First-principles data

Formula	Symmetry	Functional	Result
SbI₂F	Imm2, #44	r2SCAN	computed Kane energy at the minimum direct band gap 1.45 eV
Na₅MgSnSb	P-6m2, #187	r2SCAN+rVV10	computed Kane energy at the minimum direct band gap 5.47 eV; computed energy of the absorption threshold above the fundamental gap 0.15 eV
Ca₄AsCl₅	R-3m, #166	r2SCAN	computed Kane energy at the minimum direct band gap 2.09 eV
SbTeCl	P3m1	r2SCAN+rVV10	computed Kane energy at the minimum direct band gap 0.72 eV; computed energy of the absorption threshold above the fundamental gap 0.44 eV
La₂TiO₄S	Imm2, #44	r2SCAN	computed Kane energy at the minimum direct band gap 0.08 eV
Sr2SbBr	R-3m	r2SCAN	computed Kane energy at the minimum direct band gap 1.62 eV; computed energy of the absorption threshold above the fundamental gap 0.14 eV
ICl	P2₁/c, #14	r2SCAN+rVV10	computed Kane energy at the minimum direct band gap 0.03 eV
CaTiN₂	Pmmn, #59	r2SCAN+rVV10	computed Kane energy at the minimum direct band gap 0.81 eV